* subsurface F interstitial at the Al-terminated NiAl(100) surface, 1.5 fluorine atoms per nm², in the most stable of the sites lying up to 2.15 Å under the surface: r²SCAN+rVV10 on rescaled rev-vdW-DF2 geometries (remark: the same calculation in rev-vdW-DF2 missed its lab check on pure metals) energy relative to F on the surface 4.41 eV
* subsurface F interstitial at the Si-terminated NiSi2(111) surface, 5 F adatoms per cell (9.8 nm⁻²), the most weakly bound one moved to its preferred site between 2.58 and 5.16 Å deep while the rest remain adsorbed: r²SCAN+rVV10 on rescaled rev-vdW-DF2 geometries (remark: the same calculation in rev-vdW-DF2 missed its lab check on pure metals; reference state: metastable, as a structure with another adatom moved lies lower) energy relative to F on the surface 3.94 eV